Crystal  Space group  Theory  Largest local d moment surviving at long times in the paramagnet [μB]  Largest unscreened (instantaneous) d-shell local moment [μB]  QP mass enhancement
V2WMo2  R-3m, no. 166  PBEsol+DMFT  0.111  1.820  1.156